Fe2B2O5 (P-1) | r²SCAN+U | μ_spin(Fe): 3.43 μB